Simulation summary

HfO2 in Pca21, No. 29, Si–N defect pair (Si_Hf–N_O), charge 0, spin 1/2, on the O site with 3 Hf at a mean 2.10 Å, about C1 symmetry, nucleus: O with 1 Si at 1.73 Å and 2 Hf at 2.19 to 2.46 Å, 2.4 Å from the atom with the most spin by DFT-HSE06 (remark: this charge is never the stable one; the electron may be partly the host's own) → atomic p spin population ρ_p (PAW sphere) 0.060 electrons